Simulation summary

Calculations on tetragonal LuCu₂Si₂(100) surface (#139) (slab thickness = 7.7 Å) with r2SCAN+SOC yield a surface energy of 1.83 J/m2.

With PET-OMat-S (machine-learned potential), we obtain for Lu substituting for Ba in orthorhombic perovskite BaTiO₃ (1 out of 8) a substitution energy of -0.41 eV.

With r2SCAN, we obtain for orthorhombic LaRhSn₂(100) surface (#63) (slab thickness = 4.5 Å) a mean distance to the nearest neighbour of 2.788 Å, a distance between the film's outermost nuclei of 3.420 Å and a shortest distance between two atoms of 2.695 Å.

Calculations on Ga substituting for As in tetragonal SrFe₂PAs (#107) (1 out of 5) with HSE06 yield a density of states within about 0.4 eV of the Fermi level of 0.301 states/eV per atom.